First-principles data

Compound	Symmetry	Case	Method	Remark	Result
bond scission in Mo(HCl)(NH)Cl3* to give Mo(NH)Cl3* and HCl* on a β-Mo2N(001) slab terminated by Mo and N atoms	-	-	optB88-vdW//rev-vdW-DF2	the same calculation in rev-vdW-DF2 missed its lab check; only an estimate, as no saddle converged	forward activation barrier from the adsorbed reactant 0.37 eV
amorphous oxide with a metal composition of In:Ga:Zn = 4:2:3	-	O atom (bonded to 1 In, 1 Ga and 1 Zn; 2.89 Å from the defect) at interstitial H (charge +1; as a hydroxyl; nearest metals Zn at 2.3 Å, Zn at 2.4 Å, Zn at 2.8 Å, In at 2.9 Å and Zn at 2.9 Å)	LAK on r2SCAN geometries	such values missed their lab check; a learned potential made the glass; the sign means little, as η is near 1	¹⁷O QCC (C_Q) -3.02 MHz
pair of neutral Al and Cu atoms in vacuum	-	lowest electronic state obtained, classical binary collision, repulsive part of the potential only, aluminum on copper at rest, incident energy in the lab frame	scalar-relativistic r2SCAN	not checked against measurements	nuclear stopping power per unit atomic number density at 142 eV 169 eV Å²; nuclear stopping power per unit atomic number density at 427 eV 307 eV Å²; nuclear stopping power per unit atomic number density at 1425 eV 502 eV Å²; nuclear stopping power per unit atomic number density at 4274 eV 694 eV Å²
Ru(0001) (clean surface)	-	ordered monolayer of the amine C6H7N (R-NH2 → RNH2*, R = phenyl), molecular coverage 3.97 nm⁻², 2 per periodic cell	rev-vdW-DF2	this kind of calculation missed its lab check; such tilts were far too large	mean polar angle of the tail axes w.r.t. the surface normal 45 °
SiCl2CH2CHCH2(ads) → SiClCH2CHCH2(ads) + Cl(ads) on Ni-terminated δ-Ni2Si(100) (axes b < a < c)	-	-	harmonic transition-state theory on rev-vdW-DF2	this method missed its lab check on barriers	200 °C forward rate constant, log10(k/s⁻¹) 9.6; 300 °C forward rate constant, log10(k/s⁻¹) 10.2; 400 °C forward rate constant, log10(k/s⁻¹) 10.5; log10 of the reverse rate constant in s⁻¹ at 300 °C, per site at unit coverages 10.3
dissociation of adsorbed Mo(CH2CHCCH2) into Mo* and CH2CHCCH2* on Mo(110)	-	-	rev-vdW-DF2	-	dTS(Mo-C), breaking bond 3.82 Å; abs(ν_imag) at the TS, rigid slab 58 cm^-1; net adsorbate charge at the transition state from Bader analysis -1.42 e; ZPE(TS) − ZPE(reactant state) 0.00 eV
a-HfO2 with an OH site density of 6.7 sites/nm²	-	reaction O-H* + HfCp2Me2 → O-Hf(C5H5)2Me* + CH4 (HfCp2Me2 = bis(cyclopentadienyl)dimethylhafnium) at a full inhibitor layer of bis(dimethylamino)dimethylsilane (bound by SiMe2(NMe2)2 + H* → SiC4H12N* + C2H7N; 1.7 per nm²), less one molecule per cell,, 1.19 nm² supercell, gas pressure 10 Pa	transition-state theory on r2SCAN+rVV10	not checked against measurements; one patch of a glass that a learned potential made; with estimated vibrations	log10 of the site-normalized net reaction rate in s⁻¹ at 150 °C, with competing channels neglected -2.2; log10 of the site-normalized net reaction rate in s⁻¹ at 250 °C, with competing channels neglected -2.3; log10 of the site-normalized net reaction rate in s⁻¹ at 350 °C, with competing channels neglected -2.4
neutral Ge–Si bond hydrolysis in GeH(OH)2–SiH3 (SiGe cluster model) in water	-	pure water, 3 explicit water molecules added, direct reaction, no adduct formed	r2SCAN-D4/SMD//B3LYP-D4	this method missed its lab check; ωB97M-V's barriers for Ge and SiGe are far above those from measured etch rates	effective activation Gibbs energy at 25 °C (maximum rise above the lowest preceding minimum, reactants included) 152.5 kJ/mol; common logarithm of the transition-state theory (TST) rate per bond per second in pure water at 25 °C -13.9
adsorbed Si monomer on TiN(111) with a full NH overlayer that continues the N sublattice	-	-	rev-vdW-DF2	the same calculation in r2SCAN+rVV10 missed its lab check on barriers; an idealized termination	minimum activation energy for surface diffusion by hopping 0.761 eV
bare (111) face of copper	-	reaction [C2H5S]* + Hf(NMe2)4 → NMe2* + [C2H5S]Hf(NMe2)3 (Hf(NMe2)4 = tetrakis(dimethylamido)hafnium) at a full inhibitor layer of ethanethiol (bound by EtSH → C2H5S* + ½ H2; 6.1 per nm²), 1.48 nm² supercell, gas pressure 10 Pa	transition-state theory on optB88-vdW//r2SCAN+rVV10	not checked against measurements; a higher saddle may lie on the way; a surface atom is drawn up, over an unknown barrier; an inhibitor lifts off the surface, over an unknown barrier; from a constrained structure, not a true saddle; includes a rearrangement of the surface; the top may be a constrained point on the way into the layer; with estimated vibrations	log10 of the site-normalized net reaction rate in s⁻¹ at 150 °C, with competing channels neglected -26.8; log10 of the site-normalized net reaction rate in s⁻¹ at 250 °C, with competing channels neglected -22.7; log10 of the site-normalized net reaction rate in s⁻¹ at 350 °C, with competing channels neglected -19.9
bare tetragonal W2N(001), of the β-Mo2N type	-	surface W atom (bonded to 3 N; 0.3 Å below the surface's top heavy atom; one of 8 alike)	PBEsol ΔSCF on r2SCAN+rVV10 geometries	its lab check passed, but had no case like this; the surface is metastable, as it has a lower form; its calibration, in a metal, may not carry over	W 4f7/2 binding energy (referenced to the Fermi level, calibrated to one measured line) 31.91 eV
reaction of Ni(CH2CHCH2)2(g) with Si2H6(g) to give NiSi2(s), 3 C2H2(g) and 5 H2(g)	-	-	ωB97M-V with measured sublimation enthalpies and rev-vdW-DF2's formation energy of the solid	this method missed its lab check	ΔHr at 298 K 3.23 eV
N* on W(110)	-	-	rev-vdW-DF2	this method missed its lab check	ΔEf [NH3(g)/H2(g) reference] -1.09 eV
gaseous BH2I⁺	-	doublet, cation of: iodoborane	ωB97X-D3(BJ)	-	Hirshfeld atomic charge of B 0.26 e; Hirshfeld atomic charge of each H 0.02 e; Hirshfeld atomic charge of I 0.70 e; Hirshfeld spin population on the B atom 0.03; per-atom H Hirshfeld spin population 0.03; Hirshfeld spin population on the I atom 0.91
amorphous In-Ga-Zn oxide (In:Ga:Zn = 2:1:1)	-	H atom (neighbours Zn at 1.80 Å (which has 4 O), Zn at 1.90 Å (4 O), In at 2.02 Å (5 O); nearest O at 2.21 and 2.33 Å) with the most spin in its sphere at interstitial H (charge 0; as H on metal; nearest metals Zn at 1.8 Å, Zn at 1.9 Å, In at 2.0 Å, Zn at 2.4 Å and Ga at 3.2 Å)	HSE06 on r2SCAN geometries	a learned potential made the glass; this form is never the stable one in HSE06	s-projected atomic spin population (PAW sphere) 0.229 electrons
CHOH_ads → COH_ads + H_ads on silicon-terminated tetragonal WSi2(112)	-	-	harmonic transition-state theory on r2SCAN+rVV10//rev-vdW-DF2	the same calculation in rev-vdW-DF2 missed its lab check on barriers	log10 of the reverse rate constant in s⁻¹ at 300 °C, per site at unit coverages 2.4
rhombohedral barium metatitanate	R3m	As at an interstitial site (As(i)), using elemental reference phases for the atomic chemical potentials	rev-vdW-DF2 with HSE06 band edges	a lower state may be missing; not checked against measurements	midgap formation energy 4.18 eV; equilibrium charge state for a mid-gap Fermi level 3 e
gas-phase reaction Si(CH3)3(N(CH3)2) + C6H5OH → Si(CH3)3(OC6H5) + HN(CH3)2	-	second reactant: a molecular model of a phenolic hydroxyl; surface modeled: an oxidised carbon mask, or a resist	r2SCAN-D4//ωB97X-D3(BJ)	not checked against measurements	ΔrH(298 K) -50.0 kJ/mol
gas-phase dissociative electron attachment e⁻ + FeCpH(CO)2 → FeH(CO)2 + Cp⁻	-	-	B2GP-PLYP-D3(BJ)//ωB97X-D3(BJ)	not checked against measurements; the double hybrid and the other functionals disagree; a ground state's spin is unsure; spin-contaminated	thermochemical threshold at 0 K 3.61 eV
otherwise clean Si(001)-2×1	-	band of the Si-Si stretch of SiH2 bonded to two Si (mixed with the motion of the slab's own bonds; the higher in wavenumber of 2 such; one mode per cell) at the reacting site before the step SiH2* → Si* + H2(g) (bridging the two atoms of one dimer (Si and Si)), 2.4 nm² cell	r2SCAN+rVV10	not checked against measurements; this method's intensities are noisy on Si and Ge, and weak ones by twofold or more	per-cell infrared absorption intensity for light polarized normal to the surface 0.3 km/mol
amorphous Ga-Zn oxide (Ga:Zn = 1:1)	-	O atom (bonded to 1 Ga and 2 Zn at 1.81 to 1.93 Å), defect-free, quenched sample 1	HSE06 on r2SCAN geometries	such values missed their lab check; a learned potential made the glass	¹⁷O QCC (C_Q) 5.01 MHz
gas-phase dissociative electron attachment e⁻ + ZnEt2(OMe2) → ZnEt(OMe2)⁻ (as loosely held pieces) + C2H5	-	-	r2SCAN-D4//ωB97X-D3(BJ)	not checked against measurements	thermochemical threshold at 0 K 1.96 eV
Ta(NH)Cl2* → TaCl2* + NH* on the N-terminated ε-TaN(10-11) surface	-	-	rev-vdW-DF2	the saddle has no imaginary mode on a rigid slab; the barrier may be far too high, as the path may not begin at the reactant's lowest pose	dTS(Ta-N), breaking bond 3.09 Å; net adsorbate charge at the transition state from Bader analysis -0.61 e; ZPE(TS) − ZPE(reactant state) -0.01 eV
interstitial O in amorphous InGaZnO4 (cooled at 270 K/ps)	-	at a site where it rests at charge 0 as a peroxide ion, with O bonded to Ga at 1.84 Å, Zn at 2.01 Å, and O bonded to In at 2.13 Å	DD-PBE0	a learned potential made the glass; not checked against measurements, and a related check on crystals missed; a single hole may be bound too weakly; one site in one model; a lower form of another sort isn't counted	charge-state transition level (0/-) under the CBM 1.15 eV; charge-state transition level (-/2-) under the CBM 1.68 eV; acceptor ionization energy (0/-) 2.14 eV; charge-state transition level (-/2-) referenced to the VBM 1.61 eV
SnO2 (P42/mnm) with Br on 2.08% of the O sites (1.1×10²¹ cm⁻³)	-	periodic array of neutral dopants, at the undoped r2SCAN lattice, site symmetry m, no spin-orbit coupling	TASK on r2SCAN geometries	not checked against measurements	computed energy gap of the pure host crystal 2.653 eV
amorphous oxide with a metal composition of In:Ga:Zn = 1:1:4	-	O atom (bonded to 1 In and 3 Zn; 3.22 Å from the defect) at an O vacancy (charge +2; the missing O was bonded to 1 In and 3 Zn; nearest metals In at 1.6 Å, Zn at 2.5 Å, Zn at 2.5 Å, Zn at 2.7 Å and Ga at 3.0 Å)	LAK on r2SCAN geometries	such values missed their lab check; a learned potential made the glass	¹⁷O QCC (C_Q) -2.40 MHz
amorphous oxide with a metal composition of In:Ga:Zn = 1:4:1	-	Ga atom (bonded to 4 O; 2.82 Å from the defect) at interstitial H (charge +1; as a hydroxyl; nearest metals In at 2.4 Å, Ga at 2.5 Å, Ga at 2.6 Å, Ga at 2.8 Å and Ga at 3.0 Å)	LAK on r2SCAN geometries	such values missed their lab check; a learned potential made the glass	⁷¹Ga quadrupole coupling constant (C_Q) -17.5 MHz
4H polytype of SiC (P6₃mc) in which antimony occupies 1.56% of the carbon sites (7.6×10²⁰ dopants per cm³)	-	periodic neutral impurity centers of 3m symmetry, hexagonal site with a first shell of 4 Si, pristine r2SCAN lattice vectors, non-SOC calculation	HSE06 on r2SCAN geometries	this method missed its lab check; another form is close in energy, and other methods may prefer it	computed Eg(charged) − Eg(neutral) for the undoped host with as many extra electrons in jellium -0.026 eV; electron optical mass in the jellium-doped pure host at equal carrier density 0.408 m₀; unscreened plasma frequency of the undoped host with the same number of electrons in a jellium background 1.60 eV
gaseous Hf(vinyl)4⁻	-	doublet, anion of: tetravinylhafnium	ωB97X-D3(BJ)	-	Hirshfeld atomic charge of Hf 0.60 e; Hirshfeld charge on each vinyl ligand -0.40 e; Hirshfeld spin population on the Hf atom 0.49; Hirshfeld spin population on each vinyl ligand 0.12
gas-phase protolysis Ru(CH3)Cp(CO)2 + HCl → RuCpCl(CO)2 + CH4	-	-	transition-state theory with Eckart tunneling on PW6B95-D3(BJ)//ωB97X-D3(BJ)	the same calculation in ωB97M-V missed its lab check on rates; one step's saddle wasn't found in DFT	decadic logarithm of the reaction rate constant in cm³ per molecule per second at 100 °C in the high-pressure limit -24.9; decadic logarithm of the reaction rate constant in cm³ per molecule per second at 200 °C in the high-pressure limit -22.4; decadic logarithm of the reaction rate constant in cm³ per molecule per second at 300 °C in the high-pressure limit -20.8; decadic logarithm of the reaction rate constant in cm³ per molecule per second at 400 °C in the high-pressure limit -19.6
hexagonal MoP (molybdenum monophosphide)	P-6m2	decohesion between adjacent (0001) planes, isostructural with WC, split between atomic planes initially 1.59 Å apart, exposing P on one face and Mo on the opposite face	r2SCAN	not checked against measurements	relaxed cleavage energy (sum over both faces, 1×1 cell) 5.98 J/m^2; ideal work of separation W_sep to create two unrelaxed surfaces 6.40 J/m^2; ideal cleavage strength (rigid separation) 48.3 GPa; crack opening at the maximum of the traction–separation curve 0.52 Å; unrelaxed cleavage energy per broken bond 1.21 eV
non-crystalline SiBCN with 8 atom % H (represented by Si28B24N54C8H10)	-	reaction Si-C + H2O → Si-OH + H-C of one molecule with one Si-C bond, arithmetic mean across 3 typical bonds	PBE0-D3(BJ) on r2SCAN+rVV10 geometries	barely checked against measurements; the glass is a bond-switching model; this glass's gap and easiest reactions may be those of defects; probably about 0.2 eV too low, to judge by coupled cluster on molecules; many such bonds gave no path; at some sites the attacked bond doesn't fully break	ΔE‡ (relative to the separated gas molecule and glass) 2.79 eV; barrier height from the molecule's lowest-energy configuration adjacent to the bond 1.87 eV